Q: What does rev-vdW-DF2 give for SiHCl3 adsorbed on Si-terminated CoSi2(111) precovered with 5.4 Co per nm² (supercell area of 1.12 nm²) (remark: it may split as it lands)?
A: The shortest interfacial Cl–Co bond, adsorbate Cl to surface Co is 2.37 Å, the Cl–Si bond length in the adsorbate is 2.07 Å and the Si–H bond length in the adsorbate is 1.48 Å.